Computed values

- gas-phase dissociative ionization e⁻ + MoCl3(PMe3)2 → MoCl2(PMe3)2 + Cl⁺ + 2 e⁻: PBE0-D3(BJ)//ωB97X-D3(BJ) (remark: not checked against measurements; a ground state's spin is unsure) thermochemical onset at 0 K 16.62 eV
- gas-phase dissociative electron attachment e⁻ + SeMe2 → SeMe⁻ + CH3: B2GP-PLYP-D3(BJ)//ωB97X-D3(BJ) (remark: not checked against measurements) thermochemical onset at 0 K 0.89 eV
- dissociative electron attachment to gas-phase H2SO4 yielding H⁻ and HOSO3, parent molecule: sulfuric acid: PBE0-D3(BJ)//ωB97X-D3(BJ) (remark: not checked against measurements) thermochemical onset at 0 K 3.83 eV
- electron-impact fragmentation of MnH(CO) gas into the cation Mn(CO)⁺ and the atomic anion H⁻: CCSD(T)//ωB97X-D3(BJ) (remark: not checked against measurements; spin-contaminated) thermochemical onset at 0 K 8.25 eV
- gas-phase dissociative electron attachment e⁻ + AlCl2(OSiMe3) → AlCl(OSiMe3) + Cl⁻: PBE0-D3(BJ)//ωB97X-D3(BJ) (remark: not checked against measurements) thermochemical onset at 0 K 1.38 eV
- the gas-phase ion-pair formation e⁻ + InF3(SMe2) → InF3⁻ + Me2S⁺ + e⁻: PBE0-D3(BJ)//ωB97X-D3(BJ) (remark: not checked against measurements) thermochemical onset at 0 K 7.26 eV
- free-electron attachment to vapor-phase CF3CH=CHCF3 with dissociation into CF3CHCCF3 and H⁻, parent molecule: (E)-1,1,1,4,4,4-hexafluoro-2-butene: ωB97M-V//ωB97X-D3(BJ) (remark: not checked against measurements) thermochemical onset at 0 K 4.17 eV
- gas-phase dissociative ionization e⁻ + PhNHMe → Ph⁺ + NHMe + 2 e⁻, parent molecule: N-methylaniline: B2GP-PLYP-D3(BJ)//ωB97X-D3(BJ) (remark: this method's mean absolute error is over its lab check's limit) thermochemical onset at 0 K 12.43 eV
- H-atom loss on electron ionization of gaseous CHF2Br (products: CF2Br⁺ + H + 2 e⁻): CCSD(T)//ωB97X-D3(BJ) thermochemical onset at 0 K 12.65 eV
- gas-phase ion-pair formation e⁻ + Rh(allyl)(CO) → Rh(allyl)⁻ + CO⁺ + e⁻: B2GP-PLYP-D3(BJ)//ωB97X-D3(BJ) (remark: not checked against measurements) thermochemical onset at 0 K 15.92 eV
- gas-phase dissociative electron attachment e⁻ + MgCp(NCO) → MgCp + NCO⁻: ωB97M-V//ωB97X-D3(BJ) (remark: not checked against measurements) thermochemical onset at 0 K 1.44 eV
- gas-phase dissociative ionization e⁻ + In(CH2tBu)Cl2 → In(CH2tBu)Cl + Cl⁺ + 2 e⁻: PBE0-D3(BJ)//ωB97X-D3(BJ) (remark: not checked against measurements) thermochemical onset at 0 K 16.86 eV
- dissociative (e,2e) reaction of gas-phase HCN leading to neutral CN and the H⁺ ion, parent molecule: hydrogen cyanide: CCSD(T)//ωB97X-D3(BJ) thermochemical onset at 0 K 18.98 eV
- dissociative electron attachment to gas-phase C2H5I yielding H⁻ and CH3CHI, parent molecule: iodoethane: B2GP-PLYP-D3(BJ)//ωB97X-D3(BJ) (remark: not checked against measurements) thermochemical onset at 0 K 3.59 eV
- fragmentation of a free CH molecule into atomic carbon and the H⁻ anion upon electron capture: B2GP-PLYP-D3(BJ)//ωB97X-D3(BJ) (remark: not checked against measurements) thermochemical onset at 0 K 2.85 eV
- gas-phase dissociative ionization e⁻ + YCl2(NHMe) → YCl(NHMe)⁺ + Cl + 2 e⁻: r²SCAN-D4//ωB97X-D3(BJ) (remark: not checked against measurements) thermochemical onset at 0 K 11.22 eV
- gas-phase ion-pair formation e⁻ + Ti(NH2)(NMe2)2 → Ti(NMe2)2⁺ + NH2⁻ + e⁻: ωB97M-V//ωB97X-D3(BJ) (remark: not checked against measurements) thermochemical onset at 0 K 9.16 eV
- gas-phase reaction e + Co(SiH3)(CO)2 → SiH3⁺ + Co(CO)2 + 2e: r²SCAN-D4//ωB97X-D3(BJ) (remark: not checked against measurements; the double hybrid and the other functionals disagree; a ground state's spin is unsure) thermochemical onset at 0 K 10.14 eV
- gas-phase DI process e⁻ + Mo(CO)(N2) → 2e⁻ + Mo(CO)⁺ + N2: B2GP-PLYP-D3(BJ)//ωB97X-D3(BJ) (remark: not checked against measurements; a ground state's spin is unsure) thermochemical onset at 0 K 7.05 eV
- the gas-phase dissociative ionization e⁻ + SbH2(OMe) → SbH2 + OCH3⁺ (rearranged) + 2 e⁻: r²SCAN-D4//ωB97X-D3(BJ) (remark: not checked against measurements) thermochemical onset at 0 K 9.94 eV
- gas-phase DI process e⁻ + W(CO)5(OH2) → 2e⁻ + W(CO)5⁺ + H2O: PBE0-D3(BJ)//ωB97X-D3(BJ) (remark: not checked against measurements) thermochemical onset at 0 K 9.24 eV
- gas-phase dissociative ionization e⁻ + SiF3(OSiMe3) → SiF2(OSiMe3)⁺ (rearranged) + F + 2 e⁻: PBE0-D3(BJ)//ωB97X-D3(BJ) (remark: not checked against measurements) thermochemical onset at 0 K 12.77 eV
- the gas-phase dissociative ionization e⁻ + TiO → Ti⁺ + O + 2 e⁻: r²SCAN-D4//ωB97X-D3(BJ) (remark: not checked against measurements) thermochemical onset at 0 K 13.77 eV
- gas-phase dissociative electron attachment e⁻ + TiCl3(SMe) → TiCl3 + SMe⁻: r²SCAN-D4//ωB97X-D3(BJ) (remark: not checked against measurements) thermochemical onset at 0 K 1.21 eV
- gas-phase dissociative ionization e⁻ + SiCl2(NHMe2) → SiCl(NHMe2)⁺ + Cl + 2 e⁻: ωB97M-V//ωB97X-D3(BJ) (remark: not checked against measurements) thermochemical onset at 0 K 10.33 eV
- the gas-phase dissociative electron attachment e⁻ + Co(CO)(NO)(PH3) → Co(NO)(PH3)⁻ + CO: CCSD(T)//ωB97X-D3(BJ) (remark: not checked against measurements; some of this molecule's thresholds have a large triples correction) thermochemical onset at 0 K 1.18 eV
- the gas-phase dissociative ionization e⁻ + W(CO)2(NH3) → W(CO)2⁺ + NH3 + 2 e⁻: ωB97M-V//ωB97X-D3(BJ) (remark: not checked against measurements; a ground state's spin is unsure) thermochemical onset at 0 K 8.58 eV
- gas-phase dissociative electron attachment e⁻ + GeMe2(CF3) → GeMe(CF3) + CH3⁻: ωB97M-V//ωB97X-D3(BJ) (remark: not checked against measurements) thermochemical onset at 0 K 1.95 eV
- dissociative electron attachment to gas-phase PdOBr yielding O⁻ and PdBr: CCSD(T)//ωB97X-D3(BJ) (remark: not checked against measurements) thermochemical onset at 0 K 1.13 eV
- gas-phase dissociative ionization e⁻ + GeF4(SMe2) → GeF3(SMe2)⁺ + F + 2 e⁻: PBE0-D3(BJ)//ωB97X-D3(BJ) (remark: not checked against measurements) thermochemical onset at 0 K 11.65 eV
- InO⁻ + Cl dissociation channel of electron attachment to an isolated InOCl molecule: ωB97M-V//ωB97X-D3(BJ) (remark: not checked against measurements) thermochemical onset at 0 K 1.00 eV
- gas-phase dissociative electron attachment e⁻ + NiH(dmap) → NiH + dmap⁻, dmap: 1-dimethylamino-2-propoxo: ωB97M-V//ωB97X-D3(BJ) (remark: not checked against measurements) thermochemical onset at 0 K 1.81 eV